LaPbAlSnO6 [#216] by MACE-MPA-0 (machine-learned potential) => lowest optical-branch frequency at the BZ center (negative for an imaginary mode) -182.4 1/cm
BaGa2Al2 [#12] by r2SCAN+rVV10 (remark: doubtful) => DOS within ~0.2 eV of EF 0.244 states/eV per atom
ordered Ge0.75Si0.25 [#156] by PET-OMAD-S (machine-learned potential) => mean atomic volume 22.0 Å³/atom
MgCdW2O8 [P2] by PBEsol => volumetric mass density 7.428 g cm⁻³, mean NN distance 1.898 Å, lattice parameter a 4.853 Å, unit-cell edge length b 5.804 Å, c-axis lattice parameter 5.020 Å, conventional unit-cell parameter β 91.13 deg
rhodochrosite (MnCO3) [R-3c], spins alternating (0001) planes by PBE => net magnetic moment μ 0.00 μ_B/atom
BiRuFe2O6 [#146] by SevenNet-l3i5 (machine-learned potential) => mean atomic volume 12.3 Å³/atom
LuAlO3 [#140] by PBEsol => mean atomic volume 9.7 Å³/atom
Cd5Zn3SSe7 [#160], -1.2% equibiaxial strain in (0001) by PBEsol => mean atomic volume 25.1 Å³/atom